Compound & Case & Method & Remark & Fermi energy measured from the top of the valence band [eV] & Blue shift of the absorption edge [eV] & m*$_{e}$,opt [m0] & Bare free-carrier plasmon energy [eV] \\
\hline
InN (P63mc) with Te on 6.25% of the N sites (2.0×10²¹ cm⁻³) & periodic array of neutral dopants, at the undoped r2SCAN lattice, no spin-orbit coupling & HSE06 on r²SCAN geometries & this method missed its lab check & 2.303 & 1.922 & 0.523 & 2.30 \\
Zn$_{2}$SnO$_{4}$ (P$_{4122}$) doped to 1.5×10²¹ cm⁻³ with Zr on the Zn sublattice (6.25% of sites) & r2SCAN cell dimensions of the dopant-free crystal, periodic neutral dopants on 6-coordinate sites with O ligands, local point group 2, spin-orbit effects excluded & LAK on r²SCAN geometries & the same calculation in HSE06 missed its lab check; another form is close in energy, and other methods may prefer it & 4.096 & 1.834 & 0.651 & 2.56 \\